DFT results

Formula & Symmetry & System & Method & Remark & Surface energy per unit area [J m-2] \\
\hline
V11Fe(001) surface & Immm & slab thickness = 18.6 Å & hybrid DFT (HSE06) & doubtful: it includes the strain energy of another functional's geometry & 2.80 \\
SrZnGa2(001) surface & Cmcm & slab thickness = 10.1 Å & hybrid DFT (HSE06) & doubtful: it includes the strain energy of another functional's geometry & 0.94 \\
TlGeSbBr6(11-20) surface & P312 & slab thickness = 3.6 Å & DFT-PBEsol & - & 0.17 \\
Cs5CuAs2(10-10) surface & R-3m & slab thickness = 8.8 Å & hybrid DFT (HSE06) & doubtful: it includes the strain energy of another functional's geometry & 0.22 \\
Mg4La2PtAg(110) surface & Amm2 & slab thickness = 5.8 Å & SCAN+rVV10 & doubtful: it includes the strain energy of another functional's geometry & 1.23 \\
Ta3V2C5(100) surface & C2/m & slab thickness = 17.7 Å & r2SCAN+SOC & doubtful: it includes the strain energy of another functional's geometry & 3.32 \\
NbIr8(110) surface & I4/mmm & slab thickness = 11.6 Å & DFT-PBEsol & - & 3.18 \\
Pd2NiAu(110) surface & P4/mmm & slab thickness = 5.9 Å & r2SCAN+rVV10 & doubtful: it includes the strain energy of another functional's geometry & 1.91 \\
Ca2Ge3O8(110) surface & C2/m & slab thickness = 15.4 Å & r2SCAN+D3(BJ)-ATM & - & 1.12 \\
Hf5RhSb2(100) surface & I4/mcm & slab thickness = 10.9 Å & hybrid DFT (HSE06) & doubtful: it includes the strain energy of another functional's geometry & 1.34 \\
LaIrRhAs2(100) surface & P4/nmm & slab thickness = 6.5 Å & MACE-MPA-0 (machine-learned potential) & - & 0.91 \\
FePt5Zn4(101) surface & P4/mmm & slab thickness = 11.1 Å & hybrid DFT (HSE06) & doubtful: it includes the strain energy of another functional's geometry & 1.86 \\
In2AlN3(11-20) surface & P-3m1 & slab thickness = 6.3 Å & PET-OMat-S (machine-learned potential) & - & 1.32 \\
MnFeS3(100) surface & P21/m & slab thickness = 11.1 Å & MACE-MPA-0 (machine-learned potential) & - & 0.34 \\
TiPd3(100) surface & I4/mmm & slab thickness = 9.7 Å & hybrid DFT (HSE06) & doubtful: it includes the strain energy of another functional's geometry & 1.88 \\
AuAsTe(100) surface & C2/m & slab thickness = 17.7 Å & r2SCAN+rVV10 & doubtful: it includes the strain energy of another functional's geometry & 0.41 \\